r2SCAN+rVV10 run on bare monoclinic ZrO2(-111), surface O atom (bonded to 3 Zr, and to Hf of the adsorbate; 0.3 Å below the adsorbate-free surface's top heavy atom) beside intact adsorbed HfCp(NMe2)3, coverage 0.75 per nm² finished: smallest bonded O–Zr distance = 2.25 Å, largest bond length d(O–Zr) = 2.32 Å, interatomic distance of the O-Hf bond (substrate to adsorbate) = 2.40 Å